MnFeCo2Ni (Fmm2), -2.4% biaxial strain in the (001) plane
functional: vdW-DF2
N(E) within ~0.2 eV of EF: 1.517 states/eV per atom
near-EF spin polarization: -21.49 %
largest atomic spin magnetic moment: 2.028 μB